DFT results

1. TiTa4Fe5 in No. 123, under biaxial strain of +1.2% in the (001) plane: mBEEF (remark: doubtful) DOS near E_F (about ±0.2 eV) 0.627 states/eV per atom, electron spin polarization in an energy window around E_F 55.45 %, largest on-site spin moment 1.515 μB
2. TiTaGe2Si2 in No. 22: r2SCAN DOS near E_F (about ±0.2 eV) 0.281 states/eV per atom, VRH shear modulus G 115.7 GPa, isotropic Young's modulus in the Voigt–Reuss–Hill (VRH) scheme 278.2 GPa, Poisson's ratio (Voigt–Reuss–Hill average) 0.203, aggregate compressional wave velocity V_P 6.256 km/s, v_t (polycrystal) 3.821 km/s
3. Si2CSn in No. 25, P = 1.5 GPa: v2-sregTM (remark: doubtful: the average over energy may be far from the value at the Fermi level itself, and can even change the other way) DOS near E_F (about ±0.2 eV) 0.403 states/eV per atom
4. Cu2CdSnSe4 (copper cadmium tin selenide) in No. 25, +1.5% shear deformation between [001] and [010]: r2SCAN DOS near E_F (about ±0.2 eV) 0.066 states/eV per atom, ΔE vs. the undeformed cell 0.498 meV atom⁻¹, τ_shear 0.436 GPa